{"compound": "Mg₂Sb₃", "space_group": "P3̄m1, no. 164", "method": "DFT-PBE", "length of lattice vector a [Å]": 4.779, "c-axis length [Å]": 7.124, "ρ [g/cm3]": 4.879, "average nearest-neighbour interatomic distance [Å]": 2.996, "shortest interatomic distance d_min [Å]": 2.988}